| compound | space group | case | functional | remark | surface energy [J/m²] |
|---|---|---|---|---|---|
| TlPb2Br4Cl3(100) surface | C2/m, monoclinic | - | r²SCAN+rVV10 | - | 0.19 |
| LaAuSn | P63mc | (10-13) surface | r²SCAN+rVV10 | - | 1.21 |
| ThRu3B2(11-21) surface | P6/mmm, hexagonal | - | r²SCAN+rVV10 | - | 2.42 |
| Ca2Sc3CO4(001) surface | I4/mmm, tetragonal | - | DFT (r2SCAN) | - | 0.48 |
| LiBaPt(102) surface | Pnma, orthorhombic | - | DFT (r2SCAN) | - | 0.55 |
| A15 Mo3Al(111) surface | - | - | DFT (r2SCAN) | - | 3.32 |
| KCoO2 | R-3m | (10-14) surface, no spin | r²SCAN+rVV10 | - | 0.84 |
| BaTaO2N(100) surface | P4/mmm, tetragonal | - | r²SCAN+rVV10 | may be polar | 1.49 |
| ScF3 | Pm-3m | (110) surface | DFT (r2SCAN) | - | 0.82 |
| CsCl-type LaZn(110) surface | Pm-3m, cubic | - | DFT (PBE) | - | 0.77 |
| Pd2ZrSn(100) surface | Fm-3m, cubic | - | DFT (r2SCAN) | - | 1.60 |
| La2ScMgSb2(111) surface | P-4m2, tetragonal | - | r²SCAN+rVV10 | perhaps lowered by a distortion | 0.84 |
| WC-type TaN(20-21) surface | - | - | r²SCAN+rVV10 | - | 3.62 |
| RhPtGe | Pnma | (010) surface | DFT (r2SCAN) | - | 1.62 |
| NaNO2 | Imm2 | (100) surface | r²SCAN+rVV10 | - | 0.34 |
| ScMo3(210) surface | Pm-3n, cubic | - | DFT (r2SCAN) | - | 2.25 |
| Ta2SiB2 | Cmmm | (010) surface, another cut | r²SCAN+rVV10 | - | 2.35 |
| Au2HfAl | Fm-3m | (111) surface, another cut | r²SCAN+rVV10 | - | 1.54 |
| La3Mg3Ni2Ag | P-62m | (11-20) surface, no spin | DFT (r2SCAN) | - | 0.87 |
| RbTa2Se4(0001) surface | P-6m2, hexagonal | - | DFT (PBE) | - | 0.24 |
| SrMo2N3(0001) surface | P-6m2, hexagonal | - | r²SCAN+rVV10 | - | 1.02 |
| La2Ac(10-11) surface | P6/mmm, hexagonal | - | DFT (PBE) | - | 0.72 |
| cubic perovskite SrSiO3(211) surface | - | - | r²SCAN+rVV10 | - | 0.82 |
| CrB-type ThRh(010) surface | - | - | DFT (PBE) | - | 1.03 |
| L12 Ni3Si(111) surface | - | without spin polarization | DFT (PBE) | - | 1.92 |
| AlSbO4 | P21212 | (102) surface | r²SCAN+rVV10 | - | 2.02 |
| VMo | P4/nmm | (101) surface | DFT (PBE) | - | 2.89 |
| La2NiC2(110) surface | I4/mmm, tetragonal | - | DFT (r2SCAN) | - | 0.83 |
| BaCa4Sb3(0001) surface | P-31m, trigonal | terminated at a different atomic plane | DFT (PBE) | may be polar | 0.46 |
| L21 Ni2TaGa(110) surface | - | without spin polarization | DFT (r2SCAN) | - | 2.09 |
| ThNH(0001) surface | R-3m, rhombohedral | - | r²SCAN+rVV10 | - | 0.66 |
| Ca6GaBiO2(100) surface | Fm-3m, cubic | - | DFT (r2SCAN) | - | 0.85 |